YLuScAlO6 (#146) / WC (remark: doubtful: it includes the strain energy of another functional's geometry) / energy of formation -3.45 eV/atom
Sr3Si2As4 (C2/c) / r²SCAN (remark: without LO-TO splitting) / top optical phonon 471 cm-1
In2Ga2N3Sb (Amm2) / r²SCAN / theoretical band gap 0.00 eV
YZn2 (#227), in the unit cell of HfZn2 / r²SCAN / Poisson's ratio (Hill average) 0.288 / longitudinal speed of sound in a polycrystal 5.556 km/s / transverse speed of sound in a polycrystal 3.030 km/s / elastic Debye temperature 398.5 K
β-Mn2V2O7 (C2/m), +3% biaxial strain in the (100) plane, other dimensions held / B3LYP / net moment 0.91 μB/atom
AlInGa2Zn2O8 (#6), uniaxial [100] strain of -1% / PBEsol / theoretical smallest direct gap 1.473 eV
Ga2BAs3 (#44) / GW (G0W0 from PBE) / theoretical smallest direct gap 1.265 eV
Ti2Ta2Ru5Ni (#99) / PET-OMat-S (machine-learned potential) / energy of formation -0.40 eV/atom
Fe2PBr (#99), ferromagnetic / PBE+D3(BJ) / lattice constant a 3.484 Å / lattice constant c 5.715 Å / density 5.327 g/cm³ / mean distance to the nearest neighbour 2.334 Å
fcc gold, at a pressure of 2 GPa / PBE / theoretical band gap 0.00 eV; vs measured: Au (Fm-3m) at ambient pressure: band gap 0 eV (a metal, no gap)
ScCo3B2 (#191), biaxially strained by -1.5% in the (11-20) plane / PBE / theoretical band gap 0.00 eV
half-Heusler TiCoAs (F-43m), at 10 GPa / LDA / theoretical band gap 1.40 eV